Calculated properties

When an extra H atom in amorphous TaC (in one cell, at the most stable site, with nearby atoms Ta 2.04, Ta 2.08, Ta 2.22, Ta 2.48 Å away) is calculated with r2SCAN (remark: a learned potential made the glass), the Bader charge of H is -0.63 e, the rough partial volume of H is 2.1 Å³ and the largest displacement of a host atom (one of C) is 1.41 Å.

When the Y$_{\mathrm{Hf}}$-F$_{\mathrm{O}}$ associate in HZO (HfZrO$_{4}$) (Pc) (polar orthorhombic phase, Hf and Zr in alternate (001) planes, charge +1, spin 1/2, on the O site with 2 Hf and 1 Zr at a mean 2.11 Å, about C1 symmetry, nucleus: Hf with 7 O at 2.00 to 2.25 Å, 3.13 Å from the atom with the most spin) is calculated with PBEsol on HSE06 geometries (remark: a lower, rearranged state exists), the net spin on the atom (in its Voronoi cell) is -0.004 electrons.

When ethanethiol adsorbed on clean Nb(110) (intact molecule, surface coverage 0.81 nm^-2) is calculated with vdW-DF2 (remark: at best metastable, as a reacted form is lower in r2SCAN+rVV10), the shortest bond from adsorbate S to surface Nb is 2.62 Å.

We ran r2SCAN+rVV10 on Ti/Cu(111) (single adatom, 3% biaxial compression) (remark: this method missed its lab check on metal adatoms) and found that its adsorption energy from the free atom (negative if bound) is -3.387 eV.